Calculated properties

ωB97X-D3(BJ) run on the product complex of the gas-phase protolysis Ni(CH2CHCH2)Cp + CH3C(O)OH → Ni(CH3C(O)O)Cp + CH3CHCH2, singlet finished: Ni-C distance (bond that the reaction breaks) = 2.03 Å, Ni-C Mayer bond order (bond that the reaction breaks) = 1.20, H-O distance (bond that the reaction breaks) = 2.60 Å, H-O Mayer bond order (bond that the reaction breaks) = 0.00, Ni-O distance (bond that the reaction forms) = 1.86 Å, Ni-O Mayer bond order (bond that the reaction forms) = 0.68
ωB97X-D3(BJ) run on the gas-phase protolysis Ni(CH2CHCH2)Cp + CH3C(O)OH → Ni(CH2CHCH2)(CH3C(O)O) + CpH finished: Ni-C distance (reacting bond in the first reactant) = 2.08 Å, Ni-C Mayer bond order (reacting bond in the first reactant) = 1.74, Hirshfeld charge on the Ni in the first reactant = 0.10 e, H-O distance (reacting bond in the second reactant) = 0.97 Å, H-O Mayer bond order (reacting bond in the second reactant) = 0.95